Compound  Space group  System  observed  Theory  Remark  Result
monoclinic ZrO2  P21/c  S on O's site, on the 4e site with 3 Zr + 1 O neighbours at a mean 2.21 Å  -  HSE06  an unsure finite-size correction; the host's gap may be too narrow  transition level (+6/+4) above E_v 1.26 eV
monoclinic HfO2  P21/c  Lu on Hf's site next to interstitial Cu, in its lowest form at each charge  -  HSE06  not checked against measurements  double donor level (+2/+1) above E_v 0.86 eV; pressure coefficient of ε(+2/+1) − E_V -5 meV/GPa; pressure dependence of the (+2/+1) level depth below E_C, d(E_C − E_T)/dP 5 meV/GPa
rutile GeO2  P42/mnm  vacancy of Ge, net spin 2 μB at charge -2 and 1 μB at charge -3  -  HISS  this method missed its lab check  triple acceptor level (−2/−3) above E_v 2.48 eV; triple acceptor level (−2/−3) below E_c 2.56 eV
tetragonal ordered In0.5Al0.5P  P-4m2, no. 115  rhenium incorporated on the indium sublattice  -  HSE06  spin-orbit coupling matters here, and is left out; less sure for a partly filled d or f shell; a charge may not be stable  double donor level (+2/+1) above E_v 0.13 eV; double donor level (+2/+1) below E_c 2.13 eV
quartz (SiO2)  P3221, no. 154  hydrogen–zirconium complex (H_i–Zr_Si), M_tot = 0 μ_B at q = +1, M_tot = 1 μ_B at q = 0  -  DD-r2SCAN  one charge is never the lowest (negative U)  donor level (+1/0) above E_v 7.22 eV; donor level (+1/0) below E_c 3.36 eV
alpha-Al2O3  R-3c, no. 167  hydrogen–silicon complex (H_i–Si_Al), spin state with total moment 1 μB for defect charge -1 and 0 μB for defect charge -2, metastable form of the defect at charge -2  -  HISS  this method missed its lab check  double acceptor level (−1/−2) above E_v 7.98 eV; double acceptor level (−1/−2) below E_c 1.47 eV
wurtzite AlN  P63mc  Fe on Al's site, net spin 5 μB at charge 0 and 4 μB at charge -1  AlN (P63mc): defect level above the valence band 3 eV (for Fe, acceptor, (-/0), Al site, photoluminescence excitation spectroscopy), defect level above the valence band 3 eV (polycrystal, for Fe, acceptor, (-/0) transition, photoluminescence excitation spectroscopy)  HSE06  -  acceptor level (0/−1) above E_v 3.35 eV; acceptor level (0/−1) below E_c 2.24 eV
tetragonal ZrSiO4  I41/amd, no. 141  hydrogen–yttrium complex (H_i–Y_Zr), lowest formation energy configuration for each q  -  DD-r2SCAN  the pair may not be bound; not checked against measurements  transition level (0/−2) above E_v 5.84 eV; pressure coefficient of ε(0/-2) − E_V 5 meV/GPa; pressure dependence of the (0/-2) level depth below E_C, d(E_C − E_T)/dP 22 meV/GPa